At the BLYP level, Ba2Rh4Ge2AsP in Amm2 (remark: doubtful: it includes the strain energy of another functional's geometry) shows a BaRh2GeP–BaRh2GeAs mixing energy (I4mm endmembers as reference) of 1.187 meV per atom.